r2SCAN gives the (10-10) surface of BaSbTl in P63mc (12.6 Å slab) an electron affinity of 2.81 eV.

r2SCAN+D3(BJ)-ATM predicts that Sn2Ta in Fddd has a density of states within about 0.4 eV of the Fermi level of 0.467 states/eV per atom.

PET-OMat-S (machine-learned potential) gives La6N6Ni4P3Sb in Amm2 a shear modulus (Hill average) of 64.04 GPa, a Young's modulus (Hill average) of 165.0 GPa, a highest zone-centre vibration of the computed cell of 741.1 cm⁻¹, an energy of mixing from La3Ni2N3P2 and La3Ni2N3Sb2 in the I4/mmm structure of 8.489 meV/atom, a Poisson's ratio (Hill average) of 0.288 and a longitudinal speed of sound in a polycrystal of 5.568 km/s.

HSE06 predicts that CaZn2AlSi in Imm2 has a calculated band gap of 0.00 eV.

PBEsol predicts that the (100) surface of Cu2GeMgSe4 in I-42m (14.3 Å slab) has an ionization energy of 5.73 eV.

HSE06 gives the (11-20) surface of InAlAs2 in P3m1 (12.4 Å film) a surface energy of 0.54 J/m².

HSE03 gives Ni(Co) in inverse Heusler CoFe2Si (site fraction 1/8) (remark: doubtful: the cells may be in different spin or electronic states, so their differences needn't come from the stated change) a density of states within about 0.4 eV of the Fermi level of 0.334 states/eV per atom, a spin polarisation near the Fermi level of -21.23 % and a net spin moment of the cell of 49.97 μB.

M05 gives La5NO2S2Se2 in C2/m a calculated band gap of 3.31 eV.